Calculated properties

Q: What does LAK on r2SCAN geometries give for an In atom (bonded to 6 O; 3.80 Å from the defect) at an O vacancy (charge 0; the missing O was bonded to 3 In; nearest metals In at 1.8 Å, In at 2.3 Å, In at 2.3 Å, Ga at 3.6 Å and Zn at 3.6 Å) in low-density amorphous InGaZnO4 (5.53 g/cm³) (remark: such values missed their lab check, which had only other elements; a learned potential made the glass)?
A: The quadrupole coupling C_Q of ¹¹⁵In is -189 MHz.